Simulation summary

| crystal | symmetry | case | theory | remark | result | observed |
|---|---|---|---|---|---|---|
| orthorhombic RhAsS(010) surface | Pmn2<sub>1</sub>, no. 31 | 9.4 Å thin film | r²SCAN | - | mean nearest-neighbour (NN) spacing 2.290 Å; z<sub>max</sub> − z<sub>min</sub> of the slab's atomic positions 8.862 Å; shortest nearest-neighbor distance 2.233 Å | - |
| Cd5ZnSTe5 | P3m1 | Cu substituting for Cd (site 4 of 5), 1 in 15 | HSE06 | - | calculated widest band gap in the vicinity of the Fermi level 1.374 eV; calculated ε(lowest unoccupied) − ε(highest occupied) 0.000 eV | - |
| cubic ZnTe | F-43m, no. 216 | C on the Zn site (C<sub>Zn</sub>), 1/16 substitution | r²SCAN | - | calculated widest band gap in the vicinity of the Fermi level 1.560 eV; calculated ε(lowest unoccupied) − ε(highest occupied) 1.560 eV | undoped ZnTe (cubic, F-43m): band gap 2.26 eV (300 K) |
| tetragonal BiAgSr(001) surface | P4/nmm, no. 129 | 15.0 Å thin film | r²SCAN | - | surface formation energy 0.4 J m-2 | - |
| orthorhombic MoWSSe<sub>3</sub> | Pmm2, no. 25 | neutral Mo on the Se site (Mo<sub>Se</sub>) (site 2 of 3), vs. pure elements, 48 atoms/cell | PET-OMat-S (machine-learned potential) | doubtful: it includes the strain energy of another functional's geometry | energy of formation 4.6 eV | - |
| tetragonal AlInSc<sub>2</sub>N<sub>4</sub> | P4/mmm, no. 123 | neutral vacant In site (Va<sub>In</sub>), 32 atoms per supercell | HSE06 | doubtful: differences from other cells or methods may come from unequal k-meshes, smearings or other settings | calculated widest band gap in the vicinity of the Fermi level 1.597 eV; total magnetic moment per cell 0.250 μ_B; largest atomic spin magnetic moment 0.071 μ_B | - |
| cubic InCuCoNb(110) surface | F-43m, no. 216 | 6.5 Å thin film | SCAN+rVV10 | - | workfunction 4.7 eV | - |
| monoclinic AgAuPd(100) surface | C2, no. 5 | 6.9 Å thin film | r²SCAN | - | mean nearest-neighbour (NN) spacing 2.810 Å; z<sub>max</sub> − z<sub>min</sub> of the slab's atomic positions 4.808 Å; shortest nearest-neighbor distance 2.767 Å | - |
| monoclinic AlCuSeTe | Cc, no. 9 | - | MS2 | - | electron band mass 0.14 m0 | - |
| tetragonal RhV<sub>7</sub>(100) surface | I4/mmm, no. 139 | 8.4 Å thin film | r²SCAN | - | surface formation energy 2.8 J m-2 | - |
| Pt2Te3 | R-3m | - | LDA | - | near-Fermi-level density of states (DOS, window half-width ≈ 0.4 eV) 0.345 states/eV per atom | - |
| tetragonal NiMnN<sub>2</sub> | I-42d, no. 122 | Mg on the Ni site (Mg<sub>Ni</sub>), 1/8 substitution | PBEsol | - | near-Fermi-level density of states (DOS, window half-width ≈ 0.4 eV) 0.680 states/eV per atom | - |
| rhombohedral Ga<sub>2</sub>MnS<sub>4</sub> | R3m, no. 160 | - | rev-vdW-DF2 | - | net spin moment 0.6 μB per atom | - |
| Zr3Pt2PdZn3 | P-62m | - | PBEsol | - | average volume per atom 17 Å3/atom | - |
| monoclinic GaCo<sub>3</sub>Fe<sub>2</sub> | C2/m, no. 12 | - | PBEsol | - | ΔH<sub>f</sub> -0.1 eV per atom | - |
| orthorhombic Al<sub>2</sub>S<sub>3</sub> | Cmc2<sub>1</sub>, no. 36 | - | PET-OMat-S+D3(BJ) (machine-learned potential) | - | bulk modulus 46 GPa | - |
| triclinic PdNb<sub>5</sub>Se<sub>8</sub> | P1, no. 1 | close dopant pair | PBEsol | - | near-Fermi-level density of states (DOS, window half-width ≈ 0.4 eV) 0.464 states/eV per atom; pair interaction energy (negative = attractive) 0.098 eV | - |
| orthorhombic Zn<sub>5</sub>Pd<sub>6</sub>Mg | Cmmm, no. 65 | neutral vacant Zn site (Va<sub>Zn</sub>) (site 3 of 3), 36 atoms per supercell | r²SCAN | - | near-Fermi-level density of states (DOS, window half-width ≈ 0.4 eV) 0.227 states/eV per atom | - |
| rhombohedral AgYSSe | R-3m, no. 166 | - | MS1 | - | m<sub>h</sub>* (harmonic average over directions) 1.149 m0 | - |
| hexagonal Mn | P6<sub>3</sub>/mmc, no. 194 | neutral interstitial Mn (Mn<sub>i</sub>), vs. pure elements, 36 atoms/cell | r²SCAN | doubtful: the cell, or its vacuum, may be too small for this result | energy of formation 4.0 eV | - |
| cubic Rb<sub>2</sub>SeCl<sub>6</sub> | Fm-3m, no. 225 | - | HSE06 | - | calculated widest band gap in the vicinity of the Fermi level 3.290 eV; calculated ε(lowest unoccupied) − ε(highest occupied) 3.290 eV | - |
| Sc3Ti5N8 | R-3m | - | PET-MAD-S 1.6 (machine-learned potential) | - | elastic constant C<sub>44</sub> 184.8 GPa; Poisson's ratio (Hill) 0.220 | - |
| tetragonal SnGe<sub>7</sub>C<sub>2</sub>(100) surface | I-4m2, no. 119 | 7.4 Å thin film | PET-OMAD-S (machine-learned potential) | - | surface formation energy 0.8 J m-2 | - |
| CaCuPtGe2 | I-4m2 | - | PBEsol | - | near-Fermi-level density of states (DOS, window half-width ≈ 0.4 eV) 0.443 states/eV per atom | - |
| triclinic Ge<sub>3</sub>Sb<sub>2</sub>SeTe<sub>5</sub> | P1, no. 1 | Sn on the Ge site (Sn<sub>Ge</sub>) (site 2 of 3), 1/9 substitution | LDA | doubtful | near-Fermi-level density of states (DOS, window half-width ≈ 0.4 eV) 0.260 states/eV per atom | - |
| orthorhombic Zn<sub>2</sub>MgS<sub>2</sub>Te(100) surface | Imm2, no. 44 | 8.0 Å thin film | PET-OMat-S (machine-learned potential) | - | surface formation energy 0.3 J m-2 | - |
| Pt3In2 | P63/mmc | Ag substituting for Pt, 1 in 24 | OFR2 | doubtful: it includes the strain energy of another functional's geometry | energy of substitution 0.8 eV | - |
| tetragonal TaGaO<sub>4</sub>(110) surface | I4<sub>1</sub>md, no. 109 | 11.6 Å thin film | HSE06 | - | ionization energy 9.2 eV | - |
| trigonal GaIn<sub>2</sub>As<sub>2</sub>Sb | P-3m1, no. 164 | Ge on the Ga site (Ge<sub>Ga</sub>), 1/4 substitution | r2SCAN+rVV10 | - | near-Fermi-level density of states (DOS, window half-width ≈ 0.4 eV) 0.439 states/eV per atom | - |
| tetragonal ZnCuTi<sub>6</sub> | P4/mmm, no. 123 | neutral interstitial N atom (N<sub>i</sub>), 32 atoms per supercell | HISS | - | near-Fermi-level density of states (DOS, window half-width ≈ 0.4 eV) 0.784 states/eV per atom | - |
| trigonal In<sub>4</sub>AuCu<sub>3</sub>AgPd<sub>3</sub> | P3m1, no. 156 | - | r²SCAN | - | average volume per atom 17 Å3/atom | - |
| Ca3Pd2 | P4/mbm | (100) surface, 15.4 Å film | r²SCAN | doubtful | near-Fermi-level density of states (DOS, window half-width ≈ 0.2 eV) 0.412 states/eV per atom | - |